Computed values

amorphous In-Ga-O with In:Ga = 2:1, O atom (bonded to 4 In at 2.14 to 2.29 Å), defect-free, melt-quenched sample 6 by r²SCAN (remark: such values missed their lab check; a learned potential made the glass) -> ¹⁷O QCC (C_Q) -3.12 MHz, quadrupolar asymmetry 0.48